Computed values

When the complex formed by a vacant Ca site and a native F interstitial (Va_Ca–Fᵢ) in cubic CaF₂ is calculated with r2SCAN meta-GGA (remark: v_Ca–F_i(-3) may not be converged), the triple acceptor level (−2/−3) above E_v is 2.21 eV.
We ran r2SCAN+rVV10 on Ni₂RhSe₆ (space group C2/m, #12) and found that its layer exfoliation energy is 36.1 meV/Å^2, its E_exf per atom is 134 meV/atom, its exfoliation energy without layer relaxation is 43.6 meV/Å^2, its monolayer DOS at E_F is 0.32 per eV per atom and its monolayer work function is 5.51 eV.